Simulation summary

Compound & Space group & System & Method & Remark & Result & lab value \\
\hline
CsScO2 & Pbca, no. 61 & - & r2SCAN meta-GGA & - & V/N 21 Å³/atom & - \\
Hg4Zr11N10 & P-3m1, no. 164 & - & DFT (PBEsol) & - & V/N 14 Å³/atom & - \\
K3Au4Te4 & P63/mmc, no. 194 & - & r2SCAN meta-GGA & - & V/N 34 Å³/atom & - \\
IrPtSn4 & P4/mmm, no. 123 & - & r2SCAN meta-GGA & - & volumetric mass density 10.86 g/cm^3; ΔE vs. competing phases -22 meV/atom; density of states at the Fermi level 0.22 per eV per atom & - \\
NaLa2Sb2TeSeI & P4/nmm, no. 129 & - & r²SCAN+rVV10 & - & volumetric mass density 6.11 g/cm^3; ΔE vs. competing phases 40 meV/atom; cohesive energy per atom 4.29 eV per atom; density of states at the Fermi level 0.07 per eV per atom & - \\
Ca3Al2As2Se2 & R-3m, no. 166 & - & an optimally tuned hybrid with spin-orbit coupling & - & computed Eg 1.5 eV & - \\
ordered Sr0.25Ca0.75Se & P-3m1, no. 164 & - & HSE06 hybrid DFT & - & computed Eg 3.2 eV & - \\
ReRh & Pnma, no. 62 & - & r2SCAN meta-GGA & - & magnetic moment per atom 0.0 μB per atom & - \\
Sc5Ni2Sb & I4/mcm, no. 140 & - & r2SCAN meta-GGA & the magnetic order is undecided & largest atom-resolved magnetic moment 0.09 Bohr magnetons; magnetization 0.03 T; absolute DOS spin polarization at EF 19 % & - \\
Co5ZnB2 & I4/mcm & - & r2SCAN meta-GGA & - & V/N 10 Å³/atom & - \\
V5B6 & Cmmm, no. 65 & - & r2SCAN meta-GGA & - & bulk elastic modulus 291 GPa & - \\
CsPaSc2As2Te2 & R-3m, no. 166 & - & r2SCAN meta-GGA & the magnetic order is undecided & largest atom-resolved magnetic moment 1.01 Bohr magnetons; magnetization 0.07 T; absolute DOS spin polarization at EF 40 %; energy of the lowest non-ferromagnetic order relative to the ferromagnetic state 1 meV per magnetic atom & - \\
Fe2Si2O7 & C2/m, no. 12 & - & r²SCAN+U & - & bulk elastic modulus 186 GPa & - \\
Zn2P2S6 & C2/m, no. 12 & - & r²SCAN+rVV10 & - & formation energy from the elements -0.5 eV per atom & - \\
Mg13Al2O16 & R-3m & - & r2SCAN meta-GGA & - & shear modulus 123 GPa; modulus of elasticity in tension 296 GPa & - \\
ordered Sc0.5Al0.5N & P63mc, no. 186 & - & r2SCAN meta-GGA & - & volumetric mass density 3.67 g/cm^3; ΔE vs. competing phases 214 meV/atom; cohesive energy per atom 5.99 eV per atom & - \\
Na2USiO6 & P-1, no. 2 & - & r2SCAN meta-GGA & - & formation energy from the elements -2.9 eV per atom & - \\
Hf2BiH & P4/nmm, no. 129 & - & r²SCAN+rVV10 & - & magnetic moment per atom 0.0 μB per atom & - \\
BaYScSn2Se & Pmmn, no. 59 & spin-unpolarized & r²SCAN+rVV10 & - & formation energy from the elements -1.2 eV per atom & - \\
TlNbO3 & P4mm, no. 99 & - & r²SCAN+rVV10 & - & volumetric mass density 7.56 g/cm^3; ΔE vs. competing phases 44 meV/atom; cohesive energy per atom 5.85 eV per atom & - \\
Zr4Mn3Fe3Si2 & P-6m2, no. 187 & - & r²SCAN, by a search for non-collinear orders & - & total magnetization from a noncollinear calculation 5.50 μB per formula unit & - \\
PbYIO6 & P-31c & - & HSE06 hybrid DFT & - & computed Eg 3.2 eV & - \\
delta1-MoN & - & - & r2SCAN meta-GGA & - & volumetric mass density 9.06 g/cm^3; cohesive energy per atom 5.62 eV per atom; density of states at the Fermi level 0.528 per eV per atom & MoN (hexagonal): density = 9.18 g/cm³ (theoretical (full) density) \\
(40-1) Pd16B3 surface & C2/c, no. 15 & - & r2SCAN meta-GGA & - & γ_surf 1.6 J/m² & - \\
(001) Ca2Sb surface & I4/mmm, no. 139 & - & r2SCAN meta-GGA & - & γ_surf 0.5 J/m² & - \\
InAlSe3 & Cc, no. 9 & - & r2SCAN meta-GGA & - & formation energy from the elements -0.9 eV per atom & - \\
Ca2SnS4 & Pnma & - & r²SCAN+rVV10 & - & volumetric mass density 2.94 g/cm^3; ΔE vs. competing phases 22 meV/atom; cohesive energy per atom 4.51 eV per atom & density = 2.9256 g/cm³ (orthorhombic, calculated from X-ray cell) \\
Ca16Hf15TeO48 & P1, no. 1 & - & derived from HSE06, and from the study of self-trapping (r²SCAN, with the carrier's self-interaction removed), with any spin-orbit correction & - & computed bandgap with any SOC correction, minus the depth of the hole polaron level 1.72 eV & - \\
(331) Sc2MnRh surface & Fm-3m, no. 225 & - & r2SCAN meta-GGA & - & γ_surf 1.4 J/m² & - \\
V3Ni9Cu2Zn2 & P21/m, no. 11 & - & r2SCAN meta-GGA & - & formation energy from the elements -0.2 eV per atom & - \\
(001) TaWCoPb surface & P4/nmm, no. 129 & - & r2SCAN meta-GGA & - & γ_surf 0.1 J/m² & - \\
HfZr3C4 & R-3m & - & r2SCAN meta-GGA & - & formation energy from the elements -1.0 eV per atom & - \\